{"compound": "CaWO4", "space_group": "I41/a", "system": "(001) surface, 5.8 Å film", "method": "PET-MAD-S 1.6 (machine-learned potential)", "surface energy [J/m^2]": 0.54}
{"compound": "CuZnSn (110) surface", "space_group": "#69", "system": "t_film = 6.8 Å", "method": "DFT (PBE)", "surface energy [J/m^2]": 0.61}
{"compound": "CdZn4Te5 (100) surface", "space_group": "#119", "system": "t_film = 8.9 Å", "method": "PET-OMAD-S (machine-learned potential)", "surface energy [J/m^2]": 0.29}
{"compound": "AgCuIn4 (100) surface", "space_group": "#97", "system": "t_film = 13.5 Å", "method": "PET-OMAD-S (machine-learned potential)", "surface energy [J/m^2]": 0.68}
{"compound": "WVO4 (010) surface", "space_group": "#65", "system": "t_film = 10.1 Å", "method": "DFT-LDA", "surface energy [J/m^2]": 1.30}
{"compound": "Al2NP (11-20) surface", "space_group": "#156", "system": "t_film = 3.5 Å", "method": "DFT (PBE)", "surface energy [J/m^2]": 0.36}
{"compound": "CrMoCN (11-20) surface", "space_group": "#156", "system": "t_film = 8.4 Å", "method": "DFT (PBE)", "remark": "doubtful", "surface energy [J/m^2]": 2.28}
{"compound": "In2NP (11-20) surface", "space_group": "#156", "system": "t_film = 7.8 Å", "method": "WC", "remark": "doubtful: it includes the strain energy of another functional's geometry", "surface energy [J/m^2]": 0.53}
{"compound": "hexagonal close-packed Ni (0001) surface", "system": "t_film = 8.2 Å", "experimental value": "Ni (Fm-3m): mean surface energy = 2.28 J/m²", "method": "DFT (PBEsol)", "remark": "doubtful: it includes the strain energy of another functional's geometry", "surface energy [J/m^2]": 2.22}
{"compound": "PdCu5 (100) surface", "space_group": "#12", "system": "t_film = 19.0 Å", "method": "MEAM (force field)", "surface energy [J/m^2]": 1.02}
{"compound": "Ti3SeS2 (010) surface", "space_group": "#8", "system": "t_film = 9.8 Å", "method": "DFT (r2SCAN)", "remark": "doubtful: it includes the strain energy of another functional's geometry", "surface energy [J/m^2]": 1.61}
{"compound": "Na2S", "space_group": "Pnma", "system": "(001) surface, 8.3 Å film", "method": "PET-OMat-S (machine-learned potential)", "surface energy [J/m^2]": 0.35}
{"compound": "MoGeSi (110) surface", "space_group": "#107", "system": "t_film = 6.9 Å", "method": "DFT-LDA", "remark": "doubtful: it includes the strain energy of another functional's geometry", "surface energy [J/m^2]": 2.30}
{"compound": "alpha′-Ag3In (111) surface", "space_group": "#221", "system": "t_film = 9.8 Å", "method": "r²SCAN+SOC", "remark": "doubtful: it includes the strain energy of another functional's geometry", "surface energy [J/m^2]": 0.74}
{"compound": "MoCrC2 (10-10) surface", "space_group": "#164", "system": "t_film = 7.3 Å", "method": "PBE+D2", "remark": "doubtful: it includes the strain energy of another functional's geometry", "surface energy [J/m^2]": 2.89}
{"compound": "L12 MnPt3", "space_group": "Pm-3m", "system": "(111) surface, 11.2 Å film", "method": "revPBE", "remark": "doubtful: it includes the strain energy of another functional's geometry", "surface energy [J/m^2]": 1.40}
{"compound": "CoPtGeSi (100) surface", "space_group": "#31", "system": "t_film = 5.2 Å", "method": "DFT (PBEsol)", "surface energy [J/m^2]": 1.92}
{"compound": "RuIrNiCu (110) surface", "space_group": "#25", "system": "t_film = 8.7 Å", "method": "DFT (PBE)", "surface energy [J/m^2]": 2.05}
{"compound": "HfZrSe4 (100) surface", "space_group": "#119", "system": "t_film = 5.3 Å", "method": "DFT (PBEsol)", "surface energy [J/m^2]": 0.28}
{"compound": "Ta2WMo2 (010) surface", "space_group": "#69", "system": "t_film = 6.9 Å", "method": "DFT (PBEsol)", "surface energy [J/m^2]": 3.07}
{"compound": "Mg2SSe (11-20) surface", "space_group": "#156", "system": "t_film = 6.2 Å", "method": "PW91", "remark": "doubtful: it includes the strain energy of another functional's geometry", "surface energy [J/m^2]": 0.49}
{"compound": "rock-salt HfN", "space_group": "Fm-3m", "system": "(110) surface, 8.0 Å film", "method": "SevenNet-0 (machine-learned potential)", "surface energy [J/m^2]": 2.14}
{"compound": "W2MoSi6", "space_group": "C222", "system": "(001) surface, 13.2 Å film", "method": "DFT-LDA", "remark": "doubtful: it includes the strain energy of another functional's geometry", "surface energy [J/m^2]": 2.31}
{"compound": "InGa2PAs2 (100) surface", "space_group": "#119", "system": "t_film = 6.1 Å", "method": "PET-OMat-S (machine-learned potential)", "surface energy [J/m^2]": 0.57}
{"compound": "TlAlPAs (11-20) surface", "space_group": "#156", "system": "t_film = 8.2 Å", "method": "PBE+D3", "remark": "doubtful: it includes the strain energy of another functional's geometry", "surface energy [J/m^2]": 0.49}
{"compound": "AuCoAs2 (10-10) surface", "space_group": "#164", "system": "t_film = 13.3 Å", "method": "DFT-LDA", "remark": "doubtful: it includes the strain energy of another functional's geometry", "surface energy [J/m^2]": 0.81}
{"compound": "GeSiO4 (110) surface", "space_group": "#20", "system": "t_film = 5.0 Å", "method": "DFT (PBE)", "remark": "doubtful: it includes the strain energy of another functional's geometry", "surface energy [J/m^2]": 0.58}
{"compound": "KSbS2 (001) surface", "space_group": "#15", "system": "t_film = 14.6 Å", "method": "DFT-LDA", "remark": "doubtful: it includes the strain energy of another functional's geometry", "surface energy [J/m^2]": 0.25}
{"compound": "TiAl2N3 (010) surface", "space_group": "#59", "system": "t_film = 8.2 Å", "method": "PBE+rVV10L", "remark": "doubtful: it includes the strain energy of another functional's geometry", "surface energy [J/m^2]": 1.61}
{"compound": "WTiC2 (11-20) surface", "space_group": "#166", "system": "t_film = 9.1 Å", "method": "RPBE", "remark": "doubtful: it includes the strain energy of another functional's geometry", "surface energy [J/m^2]": 2.65}
{"compound": "LiAgTe (110) surface", "space_group": "#216", "system": "t_film = 9.2 Å", "method": "CHGNet 0.3.0+D3(BJ) (machine-learned potential)", "surface energy [J/m^2]": 0.42}
{"compound": "ZrTiO4 (100) surface", "space_group": "#119", "system": "t_film = 3.9 Å", "method": "DFT-LDA", "surface energy [J/m^2]": 0.84}